{"compound": "fluorinated beta-Ga2O3(010), 11.6 F/nm²", "system": "top Ga atom (originally bonded to 3 F and 2 O) carrying 3 Cl (the surface has 3 F fewer), 1.37 nm² slab cell", "method": "r2SCAN+rVV10", "remark": "a state may be metastable; the surface is metastable, as it has a lower form", "q_Bader(Ga) [e]": 1.83, "Q_Bader(ligands, total) [e]": -1.58, "Ga atom outward displacement [angstrom]": 1.50, "minimum bond length of the Ga atom to the surface [angstrom]": 1.84, "number of surface atoms still bonded to the Ga atom": 2}